Relaxed structures from a DFT study of a Ga vacancy near the interface of Al2O3 on As-terminated In0.5Ga0.5As(001)

They can include metastable forms and reference structures, such as a clean host or a free molecule. Learned potentials proposed many of the starting structures, and made any amorphous part.

A periodic cell (Al58As56Ga23H4In24O81, net moment 1 μB), relaxed in r2SCAN:
246
Lattice="11.849 0 0 0 11.7451 0 -0.5169 -0.4714 31.2563" pbc="T T T"
As 7.961 2.069 0.228
As 4.162 4.545 0.185
As 0.927 0.548 0.273
As 8.085 7.707 0.287
As 10.658 4.749 0.451
H 5.353 5.447 0.456
As 0.69 6.403 0.523
As 3.314 9.24 0.638
As 9.549 9.68 0.661
In -0.007 2.666 1.62
In 5.743 8.741 1.582
Ga 8.462 0.026 1.742
As 2.767 11.415 1.673
In 11.654 8.537 1.803
In 5.668 2.551 1.927
Ga 2.699 5.613 1.871
Ga 9.008 5.899 1.897
As 10.053 1.383 3.123
As 7.381 4.363 3.071
As 4.197 7.153 3.17
As 1.355 10.09 3.218
As 7.03 10.385 3.23
As 1.586 3.965 3.31
As 10.127 7.307 3.526
In 5.296 0.459 4.429
Ga 8.685 2.875 4.594
Ga 2.861 8.673 4.643
In 11.608 11.661 4.636
In -0.049 5.609 4.718
In 5.777 5.704 4.658
Ga 8.577 8.849 4.719
Ga 2.982 2.685 4.903
As 7.285 1.384 6.028
As 4.157 10.293 6.019
As 10.059 4.273 6.133
As 1.47 7.221 6.116
As 7.288 7.274 6.129
As 1.41 1.286 6.178
As 4.231 4.298 6.25
As 10.04 10.214 6.156
Ga 8.656 -0.045 7.552
In 11.668 2.827 7.614
Ga 2.803 5.79 7.623
Ga 8.699 5.806 7.573
In 11.663 8.68 7.574
In 5.718 8.804 7.558
Ga 2.771 11.566 7.625
In 5.827 2.8 7.673
As 4.156 7.276 9.044
As 4.152 1.328 9.078
As 10.047 1.36 9.051
As 1.427 4.313 9.058
As 7.368 4.35 9.097
As 10.056 7.241 9.07
As 1.4 10.133 9.091
As 7.341 10.224 9.056
In 11.652 -0.102 10.527
Ga 2.796 2.833 10.512
Ga 8.736 2.859 10.519
In 11.632 5.737 10.537
In 5.712 5.796 10.547
Ga 2.772 8.658 10.545
Ga 8.695 8.747 10.534
In 5.762 -0.098 10.589
As 1.39 1.413 11.969
As 7.375 1.438 12.009
As 10.089 4.24 12.046
As 4.138 4.282 12.029
As 1.372 7.198 11.997
As 7.316 7.265 11.996
As 4.187 10.088 11.985
As 10.081 10.194 12.029
Ga 2.796 -0.122 13.29
Ga 8.664 5.742 13.396
Ga 8.766 0.009 13.471
In 5.8 2.877 13.54
Ga 2.681 5.697 13.47
In -0.185 8.683 13.5
In -0.156 2.815 13.594
In 5.758 8.673 13.588
As 4.143 1.279 14.776
As 1.436 10.278 14.806
As 4.015 7.141 14.921
As 9.976 7.165 14.869
As 7.421 10.3 14.884
As 7.326 4.447 15.048
As 10.133 1.364 15.135
As 1.398 4.274 15.132
Ga 8.789 8.806 16.31
Ga 2.858 8.883 16.263
In 5.628 -0.176 16.359
Ga 2.792 2.551 16.402
Ga 8.703 2.95 16.459
In 11.53 5.804 16.481
In -0.083 -0.211 16.607
In 5.521 5.745 16.568
As 0.763 7.996 17.492
As 6.593 7.991 17.51
H 8.426 0.345 17.729
As 4.568 3.541 17.747
As 2.126 0.608 17.776
As 7.321 1.385 17.761
As 10.65 9.486 17.922
As 4.679 9.623 17.859
As 9.994 4.519 18.244
H 1.093 7.709 18.943
Al 3.012 3.953 19.437
O 9.605 -0.239 19.744
O 1.409 4.666 19.755
O 6.881 5.897 19.823
Al -0.166 3.753 19.864
Al 6.92 7.844 19.907
O -0.005 1.965 19.966
Al 8.637 5.709 19.976
Al 1.575 1.064 20.076
Al 7.462 1.75 20.192
O 6.941 9.615 20.195
O 4.513 0.352 20.329
O 8.777 7.485 20.401
Al 10.402 1.054 20.502
O 9.132 2.337 20.527
Al 8.332 10.67 20.518
O 2.748 2.499 20.64
O 3.823 5.161 20.565
Al 5.626 10.822 20.626
O 6.091 2.794 20.717
Al 4.492 1.962 20.78
O 7.126 0.17 20.947
Al 5.477 5.745 20.876
Al 2.134 5.839 21.045
O 5.456 7.513 21.086
O 1.144 -0.116 21.276
O 2.639 7.518 21.409
O 11.146 3.868 21.593
O 8.739 4.959 21.608
O 0.388 6.39 21.6
Al 9.847 8.243 21.662
O -0.301 8.894 21.837
O 9.131 9.87 21.881
Al 9.336 3.324 22.024
Al 4.148 8.314 22.015
O 4.74 10.032 22.022
O 10.502 0.739 22.282
O 6.237 5.128 22.408
Al 1.085 7.856 22.383
Al 0.659 10.404 22.364
O 4.406 2.655 22.511
Al 6.176 3.328 22.47
O 1.988 4.767 22.51
Al 0.185 4.991 22.633
O 7.796 2.552 22.654
Al 2.714 3.206 22.771
Al 7.921 5.896 22.927
O 9.286 7.161 22.992
O 1.942 9.4 23.03
Al 9.74 10.851 23.217
Al 11.416 1.842 23.343
O 1.244 2.417 23.318
Al 4.798 10.971 23.586
O 5.892 0.742 23.748
O 10.106 2.999 23.682
O 4.107 7.708 23.722
O 11.415 10.717 23.815
O 8.475 0.017 24.014
Al 7.474 1.475 24.022
O 3.537 0.505 24.135
O 1.235 7.302 24.084
O 7.089 7.055 24.233
O 6.112 3.144 24.319
O -0.402 5.168 24.322
Al 4.639 1.931 24.45
O 8.311 4.847 24.389
O 6.14 10.006 24.38
O 9.063 9.43 24.535
O 3.223 3.282 24.635
Al 8.811 7.709 24.631
Al 2.587 8.56 24.562
Al 5.394 7.168 24.795
Al 9.959 4.292 24.911
O 3.773 9.956 24.858
O -0.029 1.376 25.016
Al 7.724 10.44 24.969
Al 6.682 4.61 25.123
Al 1.527 2.363 25.229
O 5.116 5.464 25.289
Al 0.812 6.094 25.315
Al -0.13 -0.311 25.398
Al 3.025 -0.318 25.687
O 7.897 1.645 25.817
Al 3.6 4.593 25.832
O 2.463 5.868 25.939
O 1.357 10.712 25.94
O 9.569 6.944 25.964
Al 5.328 9.832 26
O 2.46 1.275 26.308
O 4.946 1.952 26.276
O 0.97 3.639 26.265
O 5.33 8.075 26.328
O 2.245 8.404 26.321
O 10.321 0.013 26.481
O 9.859 3.442 26.454
Al 9.533 1.647 26.601
O 7.119 10.233 26.606
Al 6.562 2.302 26.793
O 6.835 4.066 26.765
O 0.291 6.699 26.9
O 4.411 11.075 26.905
Al 10.576 7.524 27.261
O 11.147 9.223 27.264
Al 1.137 9.509 27.329
O 3.491 3.825 27.474
Al 2.141 6.936 27.483
Al 3.507 2.007 27.56
Al 1.111 3.624 27.998
Al 10.632 10.796 27.988
Al 5.206 7.586 28.059
O 3.837 6.489 28.249
Al 9.698 3.68 28.311
Al 7.706 9.986 28.268
O 9.394 1.904 28.37
Al 6.769 4.824 28.357
O 6.601 6.561 28.429
O 8.437 8.432 28.368
O 0.47 11.102 28.39
O 6.903 1.986 28.454
O 1.846 2.088 28.656
O 11.357 4.066 28.707
O 1.673 5.282 28.701
O 1.767 8.413 28.658
O 9.062 11.086 28.725
Al 4.763 11.192 28.67
O 8.476 4.889 28.779
O 4.692 9.11 28.821
O 4.465 1.305 28.915
O 10.355 6.726 28.857
Al 3.631 4.861 29.009
O 6.552 11.119 29.031
Al 8.445 6.835 29.117
Al 8.02 0.782 29.233
O 5.435 4.072 29.205
O 2.993 11.006 29.238
Al 1.564 0.411 29.372
Al -0.08 5.693 29.372
Al 3.044 9.239 29.587
Al 5.668 2.336 29.743
H 9.41 9.443 30.481

A periodic cell (Al58As56Ga23H4In24O81, charge -2, net moment 1 μB), relaxed in r2SCAN:
246
Lattice="11.849 0 0 0 11.7451 0 -0.5169 -0.4714 31.2563" pbc="T T T"
As 4.114 4.313 0.228
As 0.848 0.57 0.274
As 7.934 2.013 0.324
As 8.25 7.678 0.258
As 10.63 4.684 0.392
H 5.251 5.276 0.496
As 0.659 6.352 0.529
As 9.705 9.638 0.684
In 5.785 8.355 1.409
In 11.781 2.632 1.592
Ga 8.495 11.65 1.744
Ga 9.054 5.831 1.849
In 5.701 2.727 1.883
Ga 2.664 5.557 1.867
In 11.792 8.509 1.953
As 3.958 1.123 2.966
As 1.671 10.141 2.979
As 10.079 1.247 3.138
As 7.406 4.338 3.114
As 7.119 10.038 3.09
As 4.152 7.086 3.213
As 1.412 4.002 3.317
As 10.141 7.205 3.51
In 11.758 11.411 4.474
Ga 2.906 2.603 4.643
Ga 8.694 2.737 4.57
Ga 2.735 8.61 4.594
In 5.579 11.596 4.567
In 5.725 5.637 4.688
Ga 8.603 8.688 4.685
In 11.721 5.552 4.768
As 7.298 1.253 6.035
As 1.419 1.181 6.075
As 1.446 7.12 6.144
As 7.289 7.164 6.146
As 4.112 10.055 6.12
As 10.066 10.123 6.077
As 4.156 4.137 6.156
As 10.018 4.145 6.157
In 11.687 2.668 7.539
In 11.629 8.588 7.547
Ga 8.698 11.583 7.515
In 5.757 2.685 7.6
Ga 2.79 5.641 7.571
Ga 8.671 5.684 7.574
In 5.708 8.633 7.611
Ga 2.753 11.502 7.579
As 10.053 1.26 9.032
As 1.4 4.187 9.027
As 7.347 10.122 9.033
As 4.127 1.234 9.071
As 7.312 4.22 9.065
As 4.121 7.116 9.053
As 10.031 7.145 9.062
As 1.38 10.05 9.061
Ga 2.771 2.743 10.495
Ga 8.716 2.759 10.473
In 11.623 5.635 10.49
In 5.693 5.673 10.545
Ga 2.748 8.563 10.502
Ga 8.68 8.654 10.516
In 11.647 11.549 10.51
In 5.761 11.556 10.546
As 4.165 10.012 11.944
As 1.368 1.333 11.965
As 7.355 1.359 11.985
As 4.108 4.188 12.035
As 10.064 4.158 12.008
As 1.348 7.106 11.968
As 7.29 7.179 11.98
As 10.058 10.117 12.016
Ga 2.787 -0.195 13.268
Ga 8.746 -0.056 13.446
Ga 8.654 5.666 13.363
In 5.79 2.8 13.525
Ga 2.658 5.626 13.453
In -0.202 8.602 13.459
In 5.736 8.617 13.549
In -0.183 2.753 13.571
As 4.129 1.215 14.764
As 9.95 7.104 14.841
As 1.401 10.213 14.767
As 3.984 7.103 14.886
As 7.394 10.251 14.864
As 7.31 4.396 15.025
As 10.096 1.318 15.125
As 1.366 4.214 15.119
Ga 2.835 8.85 16.228
Ga 8.76 8.751 16.276
In 5.616 -0.219 16.356
Ga 2.78 2.498 16.389
Ga 8.671 2.911 16.456
In 5.506 5.729 16.519
In 11.509 5.767 16.46
In -0.112 11.485 16.565
As 0.732 7.966 17.473
As 6.566 7.972 17.498
As 2.086 0.544 17.737
As 4.551 3.564 17.696
H 8.395 0.338 17.781
As 7.284 1.375 17.793
As 4.632 9.588 17.834
As 10.611 9.449 17.884
As 9.97 4.546 18.264
H 1.046 7.672 18.927
Al 3.021 4.01 19.398
O 1.417 4.73 19.745
O 9.652 -0.174 19.751
O 6.888 5.954 19.836
O -0.006 2.042 19.932
Al -0.159 3.825 19.872
Al 6.921 7.91 19.896
Al 1.565 1.119 20.011
Al 8.641 5.772 19.992
Al 7.446 1.812 20.228
O 6.956 9.694 20.165
O 4.565 0.406 20.363
O 2.768 2.505 20.427
O 8.774 7.556 20.4
Al 10.415 1.139 20.513
O 3.828 5.231 20.526
Al 8.367 10.736 20.5
O 9.118 2.403 20.551
Al 5.681 10.901 20.694
Al 4.446 2.018 20.813
O 6.061 2.834 20.75
Al 5.475 5.816 20.872
O 7.177 0.227 20.996
Al 2.145 5.911 21.012
O 5.456 7.591 21.071
O 1.127 -0.018 21.26
O 2.645 7.597 21.364
O 11.165 3.918 21.614
O 8.751 5.033 21.631
O 0.385 6.463 21.558
Al 9.85 8.318 21.658
O -0.3 8.981 21.788
O 9.134 9.947 21.883
Al 4.147 8.399 21.998
Al 9.329 3.391 22.052
O 4.774 10.105 22.054
O 10.524 0.852 22.296
Al 1.088 7.949 22.316
Al 0.642 10.496 22.344
O 6.226 5.199 22.404
O 4.329 2.799 22.504
Al 6.14 3.4 22.492
O 2.007 4.908 22.522
Al 0.188 5.084 22.628
O 7.78 2.649 22.682
Al 7.913 5.969 22.944
Al 2.749 3.433 23.022
O 9.297 7.242 22.99
O 1.957 9.5 22.966
Al 9.716 10.935 23.231
Al 11.44 1.968 23.349
O 1.257 2.606 23.395
Al 4.79 11.077 23.614
O 5.872 0.866 23.744
O 10.098 3.089 23.713
O 4.097 7.789 23.696
O 11.393 10.765 23.806
O 8.475 0.131 24.038
O 1.198 7.431 24.017
Al 7.457 1.583 24.062
O 3.535 0.615 24.173
O 7.081 7.17 24.169
O 6.091 3.228 24.339
O 11.421 5.266 24.307
O 8.287 4.936 24.426
O 6.137 10.156 24.419
Al 2.58 8.665 24.515
O 9.041 9.537 24.523
Al 4.637 2.023 24.55
Al 8.792 7.813 24.613
O 3.273 3.41 24.763
Al 5.395 7.249 24.764
O 3.765 10.051 24.849
O -0.002 1.411 24.979
Al 9.949 4.38 24.95
Al 7.724 10.557 25.008
Al 6.667 4.67 25.177
Al 1.494 2.425 25.317
O 5.124 5.559 25.305
Al 0.748 6.261 25.26
Al -0.155 -0.255 25.395
Al 3.014 -0.232 25.709
O 7.865 1.722 25.873
O 2.361 5.908 25.852
O 9.539 7.054 25.95
O 1.347 10.793 25.916
Al 3.611 4.751 26.003
Al 5.325 9.923 26.037
O 5.386 8.165 26.27
O 2.227 8.477 26.25
O 2.468 1.35 26.351
O 4.945 2.042 26.353
O 0.911 3.656 26.35
O 10.332 0.131 26.513
O 9.847 3.525 26.492
O 7.133 10.322 26.637
Al 9.507 1.744 26.662
O 6.806 4.132 26.816
O 0.245 6.844 26.838
Al 6.552 2.372 26.895
O 4.38 11.164 26.925
O 11.128 9.347 27.236
Al 10.529 7.65 27.264
Al 1.128 9.585 27.299
Al 2.108 7.007 27.405
O 3.394 3.906 27.6
Al 3.473 2.085 27.651
O 3.881 6.482 27.878
Al 5.22 7.63 27.993
Al 10.661 10.908 28.026
Al 1.212 3.713 28.06
O 8.51 8.495 28.335
Al 7.737 10.044 28.291
O 9.368 1.989 28.422
Al 9.747 3.755 28.398
Al 6.774 4.903 28.412
O 6.628 6.646 28.412
O 0.525 11.153 28.391
O 6.874 2.081 28.56
O 1.763 8.488 28.578
O 1.861 2.108 28.722
O -0.43 4.149 28.74
O 1.674 5.475 28.693
O 4.754 9.207 28.668
Al 4.758 11.214 28.708
O 8.496 4.97 28.777
O 10.387 6.804 28.844
O 9.075 11.164 28.756
O 4.453 1.331 28.957
Al 8.488 6.895 29.117
O 6.57 11.178 29.05
Al 3.643 5.19 29.185
Al 7.979 0.831 29.296
O 5.431 4.192 29.278
Al -0.051 5.793 29.385
O 3.044 10.949 29.428
Al 1.593 0.423 29.465
Al 3.123 9.125 29.553
Al 5.585 2.429 29.83
H 9.615 9.393 30.512
As 3.37 7.284 31.015

A periodic cell (Al58As56Ga23H4In24O81, charge +1), relaxed in r2SCAN:
246
Lattice="11.849 0 0 0 11.7451 0 -0.5169 -0.4714 31.2563" pbc="T T T"
As 7.92 2.053 0.246
As 4.168 4.451 0.228
As 0.931 0.548 0.273
As 8.105 7.694 0.257
As 10.662 4.759 0.417
H 5.358 5.354 0.503
As 0.705 6.403 0.473
As 3.326 9.27 0.649
As 9.595 9.659 0.591
In 5.764 8.696 1.518
In 11.805 2.662 1.58
Ga 8.526 -0.006 1.669
As 2.772 11.444 1.679
Ga 2.712 5.631 1.836
In 11.698 8.541 1.752
Ga 9.024 5.903 1.869
In 5.753 2.444 2.097
As 10.041 1.39 3.103
As 7.394 4.388 3.062
As 4.199 7.166 3.141
As 7.206 10.226 3.14
As 1.357 10.107 3.202
As 1.466 4.075 3.273
As 10.154 7.327 3.476
In 5.683 0.201 4.408
Ga 8.72 2.928 4.577
In 5.796 5.75 4.628
Ga 2.866 8.695 4.612
In 11.595 11.673 4.604
In 11.761 5.701 4.745
Ga 8.655 8.807 4.734
Ga 2.608 3.081 5.113
As 4.166 10.348 5.966
As 7.341 1.453 6.053
As 10.066 4.306 6.149
As 1.49 7.269 6.124
As 7.298 7.293 6.132
As 1.387 1.308 6.175
As 10.06 10.235 6.16
As 4.257 4.371 6.269
In 5.731 8.851 7.54
Ga 8.682 -0.031 7.57
In 11.654 2.86 7.65
Ga 8.695 5.826 7.589
In 11.68 8.714 7.595
Ga 2.813 11.628 7.624
In 5.808 2.808 7.692
Ga 2.808 5.854 7.657
As 4.179 7.33 9.045
As 4.159 1.353 9.103
As 10.052 1.38 9.07
As 1.433 4.349 9.062
As 7.359 4.369 9.094
As 10.063 7.265 9.069
As 1.429 10.182 9.073
As 7.348 10.251 9.054
In 11.672 -0.08 10.54
Ga 2.794 2.872 10.53
Ga 8.731 2.884 10.53
Ga 2.783 8.699 10.549
Ga 8.705 8.768 10.539
In 5.779 -0.081 10.61
In 5.72 5.827 10.557
In 11.633 5.767 10.551
As 1.397 1.443 11.976
As 7.38 1.463 12.017
As 4.145 4.312 12.031
As 10.091 4.263 12.045
As 1.381 7.233 11.99
As 7.326 7.291 11.999
As 4.197 10.112 11.992
As 10.091 10.215 12.026
Ga 2.802 -0.098 13.297
Ga 8.668 5.763 13.405
Ga 8.775 0.029 13.478
Ga 2.683 5.727 13.471
In -0.18 8.703 13.508
In -0.157 2.838 13.604
In 5.803 2.902 13.553
In 5.765 8.692 13.6
As 4.147 1.3 14.777
As 1.44 10.301 14.804
As 4.02 7.161 14.919
As 9.983 7.183 14.872
As 7.428 10.32 14.885
As 10.136 1.383 15.138
As 1.4 4.3 15.127
As 7.33 4.468 15.052
Ga 8.793 8.823 16.316
Ga 2.861 8.902 16.263
In 5.631 -0.156 16.364
Ga 2.792 2.574 16.401
Ga 8.705 2.969 16.469
In 11.532 5.819 16.491
In -0.08 -0.193 16.61
In 5.519 5.761 16.574
As 0.77 8.012 17.488
As 6.598 8.002 17.509
H 8.428 0.358 17.724
As 4.568 3.556 17.742
As 2.132 0.625 17.771
As 7.323 1.398 17.761
As 10.656 9.503 17.923
As 4.684 9.636 17.853
As 9.997 4.52 18.242
H 1.107 7.734 18.94
Al 3.009 3.946 19.44
O 9.591 -0.249 19.741
O 1.404 4.655 19.757
O 6.874 5.89 19.82
Al -0.168 3.738 19.866
Al 6.914 7.835 19.91
O -0.01 1.95 19.965
Al 8.63 5.702 19.977
Al 1.573 1.053 20.079
Al 7.453 1.744 20.196
O 6.93 9.605 20.199
O 4.498 0.338 20.328
O 8.771 7.477 20.399
Al 10.393 1.042 20.498
O 9.126 2.328 20.522
Al 8.32 10.661 20.521
O 2.746 2.492 20.645
O 3.817 5.15 20.571
Al 5.613 10.81 20.626
O 6.077 2.785 20.716
Al 4.485 1.945 20.791
O 7.113 0.162 20.944
Al 5.471 5.734 20.876
Al 2.126 5.828 21.05
O 5.448 7.502 21.086
O 1.144 -0.132 21.275
O 2.628 7.506 21.417
O 11.14 3.853 21.594
O 8.732 4.947 21.606
O 0.379 6.376 21.606
Al 9.84 8.233 21.663
O -0.309 8.881 21.843
O 9.123 9.86 21.881
Al 9.329 3.312 22.02
Al 4.14 8.299 22.018
O 4.727 10.018 22.021
O 10.496 0.725 22.278
O 6.231 5.117 22.41
Al 1.073 7.839 22.396
Al 0.655 10.389 22.364
O 4.401 2.637 22.518
Al 6.17 3.318 22.47
O 1.981 4.753 22.515
O 7.786 2.537 22.648
Al 0.178 4.976 22.636
Al 2.707 3.192 22.767
Al 7.915 5.883 22.928
O 9.279 7.148 22.991
O 1.928 9.381 23.043
Al 9.736 10.844 23.213
Al 11.409 1.828 23.34
O 1.238 2.401 23.317
Al 4.787 10.954 23.585
O 10.095 2.981 23.679
O 4.101 7.693 23.726
O 5.885 0.722 23.751
O 11.41 10.71 23.815
O 8.468 0.006 24.012
Al 7.465 1.462 24.019
O 3.528 0.488 24.135
O 1.227 7.277 24.099
O 7.085 7.042 24.238
O 6.109 3.126 24.321
O 11.441 5.146 24.328
Al 4.632 1.914 24.445
O 8.304 4.832 24.391
O 6.128 9.983 24.376
O 9.056 9.419 24.538
O 3.218 3.268 24.637
Al 8.806 7.698 24.628
Al 2.58 8.54 24.566
Al 5.39 7.155 24.796
Al 9.951 4.273 24.906
O 3.762 9.94 24.861
O -0.039 1.37 25.018
Al 7.712 10.428 24.961
Al 6.677 4.593 25.124
Al 1.521 2.353 25.223
O 5.114 5.45 25.291
Al 0.814 6.057 25.328
Al -0.135 -0.319 25.396
Al 3.013 -0.332 25.684
O 7.889 1.627 25.82
Al 3.602 4.577 25.832
O 2.471 5.859 25.952
O 9.57 6.93 25.958
Al 5.316 9.818 25.995
O 1.345 10.702 25.952
O 2.449 1.263 26.305
O 4.939 1.929 26.275
O 0.974 3.64 26.258
O 5.321 8.061 26.333
O 2.237 8.391 26.33
O 9.852 3.423 26.45
O 10.317 -0.001 26.485
Al 9.524 1.629 26.599
O 7.105 10.234 26.6
Al 6.553 2.283 26.791
O 6.82 4.047 26.768
O 0.293 6.662 26.927
O 4.399 11.059 26.907
Al 10.578 7.509 27.247
O 11.143 9.206 27.266
Al 1.129 9.496 27.334
Al 3.504 1.99 27.548
O 3.498 3.807 27.476
Al 2.153 6.926 27.485
Al 1.107 3.605 27.993
Al 10.62 10.779 27.985
Al 5.204 7.571 28.062
Al 9.69 3.668 28.297
O 3.836 6.474 28.274
Al 7.691 9.981 28.258
O 9.376 1.892 28.374
Al 6.757 4.8 28.361
O 6.595 6.539 28.427
O 8.409 8.424 28.362
O 0.455 11.082 28.405
O 6.886 1.981 28.461
O 1.835 2.072 28.652
O 11.35 4.06 28.688
O 1.685 5.248 28.711
O 1.762 8.394 28.667
O 9.05 11.076 28.727
Al 4.754 11.18 28.666
O 8.467 4.871 28.773
O 10.336 6.72 28.843
O 4.69 9.095 28.83
O 4.448 1.289 28.915
Al 3.623 4.834 29.017
O 6.544 11.118 29.032
Al 8.433 6.816 29.083
Al 8 0.77 29.224
O 5.424 4.061 29.229
O 2.983 10.991 29.237
Al -0.077 5.698 29.313
Al 1.558 0.399 29.359
Al 3.04 9.227 29.582
Al 5.644 2.318 29.745
H 9.454 9.383 30.406

A periodic cell (Al58As56Ga23H4In24O81, charge +3), relaxed in r2SCAN:
246
Lattice="11.849 0 0 0 11.7451 0 -0.5169 -0.4714 31.2563" pbc="T T T"
As 7.957 2.094 0.196
As 4.108 4.721 0.168
As 8.061 7.797 0.233
As 4.363 10.606 0.315
As 10.56 4.908 0.397
H 5.207 5.748 0.402
As 0.617 6.531 0.477
As 9.549 9.74 0.593
As 2.67 0.011 1.627
In 5.737 2.961 1.621
In 5.74 8.8 1.612
Ga 8.412 0.018 1.665
Ga 2.56 5.726 1.825
Ga 8.932 6.035 1.884
In 11.641 8.65 1.851
In 11.372 3.129 2.048
As 4.178 1.361 3.12
As 7.367 4.444 3.097
As 4.111 7.248 3.058
As 9.99 1.275 3.158
As 1.495 10.172 3.169
As 7.284 10.187 3.228
As 1.472 4.184 3.353
As 10.148 7.336 3.525
Ga 8.655 2.872 4.63
In 5.71 5.813 4.634
Ga 2.865 8.683 4.67
In 5.721 11.641 4.723
In 11.682 11.633 4.674
Ga 2.857 2.755 4.77
Ga 8.684 8.804 4.81
In 11.734 5.726 4.851
As 7.328 1.408 6.118
As 4.198 4.292 6.139
As 7.281 7.277 6.144
As 1.429 1.328 6.161
As 10.028 4.263 6.157
As 1.486 7.276 6.17
As 4.131 10.174 6.163
As 10.1 10.222 6.199
Ga 8.713 -0.049 7.625
In 11.667 2.816 7.643
Ga 2.809 5.756 7.622
Ga 8.662 5.787 7.612
In 5.762 2.841 7.678
In 5.729 8.724 7.689
In 11.684 8.702 7.677
Ga 2.771 11.612 7.671
As 4.157 1.339 9.1
As 10.074 1.36 9.095
As 1.423 4.312 9.062
As 7.339 4.335 9.112
As 4.144 7.202 9.09
As 10.044 7.224 9.08
As 1.427 10.163 9.136
As 7.359 10.219 9.079
Ga 2.785 2.835 10.544
Ga 8.727 2.851 10.545
In 5.773 -0.103 10.621
In 11.663 -0.105 10.596
In 11.629 5.731 10.565
In 5.71 5.764 10.619
Ga 2.783 8.642 10.579
Ga 8.701 8.734 10.572
As 1.4 1.416 12.002
As 7.376 1.434 12.028
As 1.37 7.194 12.013
As 7.319 7.258 12.019
As 4.201 10.072 11.998
As 10.086 4.23 12.056
As 4.13 4.255 12.066
As 10.082 10.177 12.054
Ga 2.804 -0.138 13.31
Ga 8.667 5.733 13.417
Ga 8.765 -0.001 13.493
Ga 2.677 5.687 13.494
In -0.183 8.671 13.535
In -0.159 2.811 13.624
In 5.799 2.856 13.58
In 5.763 8.66 13.625
As 4.145 1.255 14.798
As 1.44 10.272 14.822
As 4.015 7.123 14.938
As 9.978 7.151 14.886
As 7.422 10.293 14.902
As 10.134 1.348 15.146
As 1.4 4.267 15.149
As 7.329 4.434 15.06
Ga 8.793 8.797 16.322
Ga 2.854 8.866 16.278
In 5.626 -0.194 16.387
Ga 2.785 2.532 16.412
Ga 8.708 2.935 16.467
In 11.533 5.793 16.499
In -0.087 -0.224 16.627
In 5.526 5.725 16.588
As 0.765 7.983 17.502
As 6.591 7.98 17.501
H 8.432 0.331 17.735
As 2.127 0.598 17.794
As 7.327 1.371 17.767
As 4.574 3.5 17.763
As 10.651 9.471 17.935
As 4.671 9.603 17.872
As 9.992 4.49 18.235
H 1.102 7.703 18.953
Al 3.002 3.962 19.416
O 9.595 -0.262 19.735
O 1.4 4.655 19.76
O 6.874 5.879 19.814
Al -0.181 3.744 19.875
Al 8.629 5.683 19.944
Al 6.921 7.835 19.89
O -0.013 1.955 19.991
Al 1.567 1.062 20.085
Al 7.469 1.735 20.192
O 6.922 9.609 20.184
O 4.505 0.366 20.316
O 8.774 7.458 20.377
Al 10.403 1.015 20.502
Al 8.317 10.654 20.506
O 9.141 2.296 20.562
O 3.823 5.155 20.55
Al 5.615 10.831 20.613
Al 4.503 1.982 20.741
O 2.733 2.519 20.692
O 6.105 2.792 20.731
Al 5.475 5.739 20.866
O 7.12 0.162 20.958
Al 2.136 5.837 21.032
O 5.46 7.51 21.071
O 1.155 -0.083 21.321
O 2.636 7.526 21.355
O 11.142 3.874 21.61
O 8.739 4.917 21.573
O 0.397 6.37 21.616
Al 9.845 8.223 21.623
O -0.299 8.892 21.776
Al 4.142 8.336 21.947
O 9.115 9.836 21.86
Al 9.353 3.299 22.036
O 4.714 10.058 22.014
O 10.524 0.646 22.286
Al 1.089 7.873 22.308
Al 0.645 10.397 22.348
O 6.24 5.121 22.41
O 4.395 2.638 22.526
Al 6.172 3.321 22.477
O 2.036 4.79 22.519
Al 2.678 3.172 22.617
O 7.793 2.55 22.683
Al 0.225 4.96 22.655
Al 7.945 5.853 22.878
O 9.257 7.146 22.968
O 1.97 9.419 22.973
Al 9.735 10.811 23.189
Al -0.38 1.754 23.317
O 1.212 2.494 23.271
Al 4.745 10.976 23.593
O 10.16 2.911 23.703
O 4.117 7.72 23.658
O 5.824 0.738 23.765
O 11.388 10.574 23.827
O 8.449 -0.02 23.974
Al 7.449 1.427 23.986
O 1.236 7.38 24.032
O 3.433 0.543 24.3
O 6.075 3.173 24.337
O 8.343 4.811 24.344
O 11.433 5.207 24.345
O 7.069 6.936 24.275
O 6.123 9.986 24.34
Al 4.598 1.954 24.436
Al 2.646 8.545 24.474
O 9.047 9.389 24.505
Al 8.785 7.671 24.609
O 3.17 3.205 24.692
Al 5.368 7.173 24.755
O 3.762 9.954 24.849
O 0.202 1.147 24.894
Al 9.973 4.248 24.87
Al 7.717 10.402 24.912
Al 6.653 4.71 25.038
Al 1.585 2.258 25.193
O 5.012 5.486 25.229
Al 0.687 6.306 25.277
Al -0.151 11.289 25.399
O 7.868 1.659 25.764
Al 3.517 4.617 25.751
Al 3.025 11.323 25.808
O 2.229 5.744 25.961
O 9.519 7.011 26
Al 5.371 9.811 25.968
O 1.298 10.546 26.095
O 4.91 1.972 26.273
O 0.908 3.395 26.304
O 5.364 8.06 26.303
O 2.472 8.246 26.254
O 10.297 0.085 26.407
O 9.844 3.451 26.436
Al 9.478 1.675 26.561
O 7.156 10.18 26.56
O 2.392 1.079 26.665
Al 6.543 2.385 26.678
O 6.805 4.154 26.704
O 0.229 7.213 26.765
O 4.525 11.071 26.863
Al 1.009 8.989 27.044
O 3.578 3.919 27.42
Al 10.297 7.793 27.354
O 11.103 9.433 27.418
Al 2.214 6.835 27.489
Al 3.612 2.126 27.558
Al 1.054 3.691 27.981
Al 5.189 7.613 28.026
Al 10.62 11.049 28.023
O 3.874 6.456 28.243
Al 7.744 9.981 28.205
O 9.321 1.925 28.336
O 6.861 2.004 28.347
Al 9.675 3.688 28.263
Al 6.774 4.868 28.304
O 8.577 8.422 28.261
O 6.608 6.614 28.443
Al 1.664 0.621 28.459
O 1.546 5.411 28.573
O 1.748 8.355 28.61
Al 4.755 11.185 28.641
O 0.092 0.086 28.712
O 1.986 2.357 28.729
O 11.308 4.107 28.722
O 9.015 11.12 28.707
O 8.465 4.906 28.764
O 10.339 6.759 28.839
O 4.624 9.127 28.766
O 2.814 11.051 28.82
O 4.459 1.305 28.93
Al 3.77 4.828 28.972
O 6.558 11.105 28.974
Al 7.954 0.788 29.129
Al 8.444 6.826 29.102
O 5.483 4.08 29.22
Al -0.123 5.754 29.338
Al 2.937 9.373 29.43
Al 5.709 2.317 29.675
H 9.471 9.452 30.421
